Within r²SCAN on HSE06 geometries, Rh on Ga's site in wurtzite GaN in P63mc (charge -1, spin 3/2, about C3v symmetry, nucleus: Ga with 4 N at 1.95 Å, 5.19 Å from the atom with the most spin) (remark: the isotropic part lacks core polarization; in a test radical the isotropic part was over 25% off the all-electron value) is found to have a Fermi contact term for ⁶⁹Ga of 7.22 MHz and a b(⁶⁹Ga) (axial hf term, A∥ = a + 2b) of 0.49 MHz.